Calculations on a substitutional zirconium impurity at the potassium site in KBi2 (I41/amd, No. 141) (under +3.6% of biaxial strain in the (001) plane, 1 in 8) with PET-OMat-S (machine-learned potential) yield a substitution energy of 2.51 eV.
Calculations on Sn2Ge2Se3Te (Pm) with TASK yield a calculated bandgap energy of 0.99 eV.